{"compound": "β-Si3N4(0001) with 6.0 OH and 6.0 NH per nm², carrying the product of O-H* + Ru(EtCp)2 → O-Ru(EtCp)* + EtCpH", "system": "H2 adsorbed, 1.50 nm² cell, gas at 10 Pa", "method": "transition-state theory on optB88-vdW//r2SCAN+rVV10", "remark": "not checked against measurements; includes a rearrangement of the surface; the slab has a lower form", "lg θ_eq for molecular adsorption at 250 °C, with no reactions considered": -6.8}
{"compound": "vapor-phase conversion of Rh(CH₂CHCH₂)₃ and SiCl₄ into Rh(CH₂CHCH₂)₂Cl and SiCl₃CH₂CHCH₂ by exchange of ligands", "method": "PW6B95-D3(BJ)//ωB97X-D3(BJ)", "remark": "not checked against measurements; part of the path wasn't followed, so the barrier may be higher", "ΔH‡(298 K) relative to separated reactants on the singlet surface [kJ mol⁻¹]": 97.4}
{"compound": "pristine (-111) facet of m-HfO₂", "system": "surface Hf atom (bonded to 6 O, and to F of the adsorbate; 1.4 Å below the adsorbate-free surface's top heavy atom; one of 2 alike) beside reacted WF6 (split into F5W (on Hf and O) and F (on Hf)), coverage 0.76 per nm²", "method": "HSE06 ΔSCF on r2SCAN+rVV10 geometries", "remark": "its lab check passed, but had no case like this; its calibration, in a metal, may not carry over; other products may be lower; less sure for a transition metal in a compound", "hafnium 4f7/2 ionisation energy referred to the adsorbate-free surface's vacuum level after calibration against a single measured line [eV]": 21.70}
{"compound": "gas-phase reaction Cu(mmp) → Cu + mmp", "system": "mmp: 1-methoxy-2-methyl-2-propoxo", "method": "PBE0-D3(BJ)", "remark": "not checked against measurements", "enthalpy of bond dissociation at 298 K [kJ mol⁻¹]": 249.2, "entropy of reaction, ΔS_rxn (T = 298 K, P = 1 bar) [J/(mol K)]": 131}
{"compound": "initially unpassivated nickel (111) surface with sulfur adsorbed to an areal density of 6.4 atoms/nm²", "system": "reaction S(g) → S(surface), 0.62 nm² cell", "method": "RPBE//r2SCAN+rVV10", "remark": "r2SCAN+rVV10 missed its lab check; its electronic state is in doubt", "average ΔE of reaction over the coverage range from zero to the present coverage [eV]": -4.38}
{"compound": "Al substituting for Sc at the asymmetric 35.4° grain boundary (1 -4 1)/(-11 -4 5) (Σ27) in L12 Al3Sc", "system": "lowest arrangement found, 3.76 antisite atoms per nm²", "method": "PBEsol", "remark": "not checked against measurements", "total segregation energy divided by the number of antisite atoms (from substitutional sites in bulk Al₃Sc, negative if bound) [eV]": -1.14}
{"compound": "O vacancy filled by one H in amorphous In-Ga-Zn oxide, In:Ga:Zn atomic ratio 1:3:2", "system": "charge -1, with H bonded to Ga at 1.68 Å, Ga at 1.89 Å, and 2.67 Å from the nearest O", "method": "r²SCAN", "remark": "a learned potential made the glass; this method's wavenumbers just missed their lab check", "wavenumber of the stiffest harmonic H mode [1/cm]": 1549, "Bader charge of H [e]": -0.50}
{"compound": "gas-phase reaction GaCl3(C2H4) → GaCl3 + C2H4", "method": "a collision-limit estimate on ωB97M-V//PBE0-D3(BJ)", "remark": "not checked against measurements", "log10(k∞,max/s⁻¹) at 200 °C": 11.9, "log10(k∞,max/s⁻¹) at 300 °C": 12.7}
{"compound": "clean Si(001)-2×1, strained by +1.5% in its plane", "system": "reaction Ga (second layer) + Si (top layer) → Ga (top layer) + Si (second layer) (direct exchange between the top two layers; the two bonded atoms swap places directly, with no adatom or vacancy to help), 2.44 nm² cell", "method": "RPBE//r2SCAN+rVV10", "remark": "not checked against measurements; a bare dimer is flat rather than buckled in some state; on this stretched face a flat dimer may be lower", "ΔE‡ [eV]": 1.14, "reverse barrier height E_b,rev [eV]": 1.58}
{"compound": "polar orthorhombic (Pca21) HfO2 with Y on 3.12% of the cation sites, Gd on 3.12% of the cation sites and compensating vacancies on 1.56% of the O sites", "system": "stress-free, one quasi-random Hf30YGdO63 cell", "method": "HSE06", "remark": "not checked against measurements", "direction-averaged optical permittivity": 4.37}
{"compound": "hydrogen substituting for oxygen (H_O) in a-InGaZnO₄ at a low density of 4.75 g/cm³", "system": "Fermi level at the conduction band minimum, against ½O2 and ½H2", "method": "r²SCAN", "remark": "a learned potential made the glass; not checked against measurements", "formation energy standard deviation among defect sites, charge +1 [eV]": 0.38}
{"compound": "(001)-oriented polar orthorhombic HfO₂ (space group Pca2_1) between short-circuited (111)-oriented rhodium electrodes", "system": "8 cation planes thick, fcc Rh strained to fit the film, abrupt single-domain model, polarization counted from cubic fluorite", "method": "PBEsol on r2SCAN+rVV10 geometries", "remark": "the same calculation in HSE06 missed its lab check; the electrode is strained by up to 5.8%", "Φ_n (P pointing away from the interface) [eV]": 2.24, "electron Schottky barrier height with polarization pointing toward the interface [eV]": 2.62, "hole barrier Φ_h at the interface with negative bound polarization charge [eV]": 2.18, "hole barrier height for polarization directed toward the interface [eV]": 1.81}
{"compound": "cyclo[CH2CH2CHCHCH] adsorbed on Mo/Si-terminated tetragonal MoSi2(110)", "method": "RPBE//rev-vdW-DF2", "remark": "the same calculation in rev-vdW-DF2 missed its lab check", "ΔE_f [CH₄(g)/H₂(g) reference] [eV]": 5.92}
{"compound": "gaseous BCl(NMe2)2", "system": "name: chlorobis(dimethylamino)borane", "method": "ωB97X-D3(BJ)", "R_B–Cl [angstrom]": 1.808, "centre-to-ligand B–N distance [angstrom]": 1.416, "θ_Cl-B-N [°]": 118, "N–B–N interatomic angle [°]": 125}
{"compound": "fcc Cu(111) / melt-quenched TaN (≈ 5 Å) / fcc Cu(111) trilayer", "system": "mean of 3 small samples, listed from the bottom up, close-packed rows parallel, the two leads aligned", "method": "r2SCAN + Landauer transport", "remark": "this method missed its lab check on sharp joins of pure metals; a learned potential made the glass; the film has reacted with the leads", "area-specific resistance [fΩ m²]": 1.96}
{"compound": "Si(100)-(2×1), with one H on each dimer atom", "system": "reaction MoOF4 → MoOF4* (in which the surface's Si-H bond parts), 1.18 nm² cell", "method": "rev-vdW-DF2//r2SCAN+rVV10", "remark": "not checked against measurements; other bonds change too; the path was followed in a higher electronic state", "ΔE_r for forming the adsorbed products from the non-interacting reactants [eV]": -0.47}
{"compound": "H atom elimination from CHI₂ upon gas-phase electron capture to leave the CI₂⁻ anion", "method": "B2GP-PLYP-D3(BJ)//ωB97X-D3(BJ)", "remark": "not checked against measurements", "thermochemical reaction threshold ΔE(0 K) [eV]": 1.65}
{"compound": "C", "space_group": "Fd-3m", "system": "in compression along [110], other stresses relaxed", "method": "r²SCAN", "compressive Cauchy stress at a compressive strain of 0.8% [GPa]": 9.84, "compressive Cauchy stress at a compressive strain of 2% [GPa]": 25.5, "compressive Cauchy stress at a compressive strain of 4% [GPa]": 54.3, "compressive Cauchy stress at a compressive strain of 6% [GPa]": 86.8, "compressive Cauchy stress at a compressive strain of 8% [GPa]": 123.0, "compressive Cauchy stress at a compressive strain of 10% [GPa]": 163.6}
{"compound": "bare Mo(110)", "system": "reaction MoO2Cl2 → MoO2Cl* + Cl* at a full inhibitor layer of hexafluoroacetylacetone (enol) (bound by Hhfac → C5HO2F6* + ½ H2; 2.6 per nm²), less one molecule per cell,, 1.54 nm² cell", "method": "r2SCAN+rVV10", "q_Bader of the reacting Cl atom at the transition state [e]": -0.57}
{"compound": "OH-terminated amorphous SiO₂ (4.1 OH nm⁻²)", "system": "reaction O-H* + WF6 → O-WF5* + HF, 1.45 nm² cell, gas at 10 Pa", "method": "transition-state theory on ωB97M-V//r2SCAN+rVV10", "remark": "r2SCAN+rVV10 missed its lab check on sticking probabilities; one patch of a glass that a learned potential made; the slab has a lower form", "log10 of the net turnover frequency in s⁻¹ at 150 °C, neglecting competing reactions": -2.3, "log10 of the net turnover frequency in s⁻¹ at 250 °C, neglecting competing reactions": -2.1, "log10 of the net turnover frequency in s⁻¹ at 350 °C, neglecting competing reactions": -1.9, "log10 of the net turnover frequency in s⁻¹ at 450 °C, neglecting competing reactions": -1.8}
{"compound": "CHCHCHCHC on W(110)", "method": "rev-vdW-DF2", "shortest C-W distance (adsorbate C, surface W) [angstrom]": 2.04, "shortest H-W distance (adsorbate H, surface W) [angstrom]": 2.04, "longest C-C bond length in the adsorbate [angstrom]": 1.44, "d_max(C-H) within the adsorbate [angstrom]": 1.16}
{"compound": "[Cr(NH₃)₂(H₂O)₄]3+ = [Cr(NH₃)₂(OH)(H₂O)₃]2+ + H+ (aqueous)", "method": "ωB97M-V/SMD//B3LYP-D4 with 12 explicit outer waters", "remark": "this method missed its lab check; the method's mean absolute error on like measurements is 1.6 log units", "pK_a at 25 °C": 3.9, "standard reaction Gibbs energy at 25 °C [kJ mol⁻¹]": 22.1}
{"compound": "gas-phase reaction Zn(OEt)2 + H2O → Zn(OH)(OEt) + EtOH", "method": "r2SCAN-D4//PBE0-D3(BJ)", "remark": "not checked against measurements", "ΔrH(298 K) [kJ mol⁻¹]": -0.6}
{"compound": "amorphous-phase Zr₂Al₂O₇", "system": "reaction Al-O + HF → Al-F + H-O of one molecule with one Al-O bond, at one 2 Å bond picked as typical, with the attacked Al bonded to 6 O, and the leaving O to 2 Al and 1 Zr at angles of 98° and 126° to the bond, in the product", "method": "r2SCAN+rVV10", "remark": "a learned potential made the glass; other bonds change too; the molecule falls apart with no barrier", "distance of the departing oxygen atom from the attacked aluminum atom [angstrom]": 2.50, "interatomic distance from the attacked Al center to the F of the reacting molecule [angstrom]": 1.81, "r(F_mol···H_transferred) [angstrom]": 3.24, "leaving O–transferred H separation [angstrom]": 0.98}